DFT results

| Formula | Symmetry | Case | Functional | Result | measured |
|---|---|---|---|---|---|
| Pt7Ni2 | P-31m | (11-20) surface, 7.1 Å film | r2SCAN meta-GGA | E_vac − E_F 5.4 eV | - |
| monoclinic YRuAl11 intermetallic | C2/m | Lu at the Y position, 1 in 4 | r2SCAN meta-GGA | a-axis length 5.196 Å; unit-cell parameter b 12.61 Å; lattice parameter c 7.022 Å; average nearest-neighbor distance at the 20-coordinate dopant site 3.331 Å; relative change in volume per atom -0.308 % | - |
| Ca3N2 | R-3c | Bi substituting for Ca, 1 in 18 | r2SCAN+D3(BJ) | calculated largest energy gap near the Fermi level 0.421 eV; calculated electronic gap between occupied and empty levels 0.421 eV | undoped Ca3N2 (α, anti-bixbyite, Ia-3): band gap = 1.55 eV |
| orthorhombic titanium cobalt nickel silicide (Ti2CoNiSi2) | Pmc21 | - | r2SCAN meta-GGA | average volume per atom 13 Å^3/atom | - |
| tetragonal WPt3Cu2 intermetallic | P4/mmm | - | DFT (PBEsol) | density of states N(E) averaged over approximately E_F ± 0.4 eV 0.612 states/eV per atom | - |
| Zr7CrN8 | R-3m | neutral Cr-on-Zr antisite (site 1 of 4), 48-atom cell, from the pure elements | PET-OMat-S (machine-learned potential) | formation enthalpy 3.4 eV | - |
| Ta2TiO6 | P42/mnm | - | MACE-MPA-0 (machine-learned potential) | formation enthalpy -2.9 eV atom⁻¹ | - |
| monoclinic Ag2GeTe3 | Cc | (010) slab, 13.3 Å film | HSEsol+SOC | calculated E_gap 0.8 eV | bulk Ag2GeTe3 (phase not stated): band gap = 0.25 eV (electrical) |